Calculations on ZrSi2Ge (space group I4/mmm) with r²SCAN yield a crystallographic density Dx of 5.480 g cm⁻³, a mean nearest-neighbour distance of 2.703 Å, a lattice parameter a of 3.822 Å, a lattice parameter c of 9.127 Å and a Si-site bond length averaged over the 12 nearest neighbours of 2.885 Å.

With r²SCAN, we obtain for Au1 Cu1 Pt4 Sn2 (space group Amm2) a crystallographic density Dx of 16.13 g cm⁻³, a mean nearest-neighbour distance of 2.751 Å, a lattice parameter a of 4.724 Å, a b lattice parameter of 5.699 Å, a lattice parameter c of 9.775 Å and a Pt-site bond length averaged over the 12 nearest neighbours of 2.865 Å.